First-principles data

When an O atom (bonded to C, and to La of the surface; one of 3 alike) of intact adsorbed Mo(CO)6 on adsorbate-free hexagonal La2O3(0001) (coverage 0.83 × 10¹⁴ cm⁻²) is calculated with r2SCAN+rVV10 (remark: a bond of the surface opens), the O-C bond distance is 1.15 Å, the distance from adsorbate O to the bonded surface La atom is 3.07 Å and the height h above the top non-H atom of the adsorbate-free slab is 2.3 Å.
We ran PBEsol at r2SCAN's lattice on Sc on Si's site next to interstitial O in 4H-SiC (P63mc) (4H polytype, charge -1, Cs symmetry) and found that its oxygen–carbon bond distance in the defect center is 1.404 Å.